Simulation summary

We ran the study of adsorption in BEEF-vdW (on RPBE's structures) on the (0 0 1) MgPt5Ag2 surface [P2/m, no. 10] (slab: large) and found that its BEEF-vdW ensemble standard deviation of the H2O adsorption energy is 0.11 eV, its BEEF-vdW ensemble standard deviation of the NH3 adsorption energy is 0.16 eV and its BEEF-vdW ensemble uncertainty in the adsorption energy difference between H2O and NH3 is 0.13 eV.